Cs$_{5}$As$_{3}$O$_{10}$ [P4$_{1}$2$_{1}$2] by DD-r²SCANH with spin-orbit coupling -> DD-r2SCANH minimum direct gap minus fundamental gap 0.00 eV